Simulation summary

1. orthorhombic HfNb2Re(013) surface [Immm]: DFT-r2SCAN surface formation energy 2.63 J m⁻²